According to HSE06 on r²SCAN+rVV10 geometries, α-PbO2-type TiO2 with 1 Gd for Ti and 1 F for O in 16 formula units (lowest arrangement found, stress-free) (remark: the same calculation in r2SCAN+rVV10 missed its lab check; the rutile cell can't hold a distortion that may lower it; the α-PbO2-type cell is partly reconstructed; the frozen 4f shell biases this method; these methods wrongly put other TiO2 phases below rutile; the α-PbO2-type cell's phonons weren't tested) has an energy with the rutile phase taken as zero of -23.7 meV per formula unit.
According to r²SCAN+rVV10, TiO2 (structure type α-PbO2) with C-for-Ti substitution at a level of 1 C per 16 f.u. (vanishing stress tensor) (remark: this method missed its lab check; these methods wrongly put other TiO2 phases below rutile; the α-PbO2-type cell's phonons weren't tested) has an energy with the rutile phase taken as zero of -9.1 meV per formula unit.
At the HSE06 on r²SCAN+rVV10 geometries level, anatase-phase TiO2 with 1 Ti replaced by Y and 1 O replaced by Cl in a cell of 16 formula units (lowest-energy config. found, stress σ = 0) (remark: the same calculation in r2SCAN+rVV10 missed its lab check; the rutile cell can't hold a distortion that may lower it; these methods wrongly put other TiO2 phases below rutile) shows an energy with the rutile phase taken as zero of -39.5 meV per formula unit.